Calculated properties

Calculations on Sr2Mg3Au2 in C2/m with r²SCAN yield an electrons per atom (filled shells, Au 5d) of 9.8 and a band centre from the Fermi level (filled shells, Au 5d) of -4.90 eV.
With r²SCAN+rVV10, we obtain for NiTh6Cl15 in Im-3m an electrons per atom (filled shells, Ni 3d) of 8.5, a band centre from the Fermi level (filled shells, Ni 3d) of -3.37 eV, an electrons per atom (filled shells, Th 6d) of 2.1, a band centre from the Fermi level (filled shells, Th 6d) of -4.05 eV, an electrons per atom (filled shells, Th 5f) of 0.5 and a band centre from the Fermi level (filled shells, Th 5f) of -3.97 eV.